Within rev-vdW-DF2, cadmium tin oxide (CdSnO2) [P4mm, No. 99] is found to have a V/N of 17.4 Å³/atom.